Simulation summary

the reaction MoOF* → MoF* + O* on Mo(110) precovered with 8.9 C per nm², 1.12 nm² cell
functional: optB88-vdW//rev-vdW-DF2
remark: the same calculation in rev-vdW-DF2 missed its lab check on clean surfaces' barriers; the surface itself rearranges; the layer rearranges into a higher form than its reference, and a lower one may exist; an adsorbed state may be short-lived; the layer has a lower arrangement that the search missed; may include a further rebuilding of the surface
activation energy from the adsorbed reactant: 0.13 eV

H abstraction from H2O* forming OH* and H* on Ru(10-15) functionalized with 1.8 acac per nm², 1.69 nm² cell, acac: acetylacetonate
functional: rev-vdW-DF2
remark: this method missed its lab check on clean surfaces' barriers; the barrier may be far too high, as the path may not begin at the reactant's lowest pose
activation energy from the adsorbed reactant: 1.09 eV
Ea,rev (from separately adsorbed products): 1.58 eV

cleavage of adsorbed SiH2OC(CF3)(CHC(CF3)(O)) into surface-bound hexafluoroacetylacetonate and SiH2 on the (211) face of rhodium, hfac: hexafluoroacetylacetonate
functional: RPBE//rev-vdW-DF2
remark: further bonds break past the saddle
activation energy from the adsorbed reactant: 0.07 eV